Computed values

CH3CH(CH3)OH* → CH3CH(CH3)O* + H* step on the (0001) facet of Ru precovered with 1.3 COD per nm², 1.59 nm² cell, cod: 1,5-cyclooctadiene by RPBE//rev-vdW-DF2 (remark: the reactant is unbound in this method, so this means little) => transition-state energy relative to the adsorbed reactant 0.68 eV